Crystal, Symmetry, Method, Remark, Energy of mixing from Sc4As3S and Sc4P3S in the Cmmm structure [meV/atom]
Sc4AsP2S, Cmmm, HSE06, doubtful: it includes the strain energy of another functional's geometry, 8.993
Sc8AsP5S2, Immm, HSE06, doubtful: it includes the strain energy of another functional's geometry, 5.25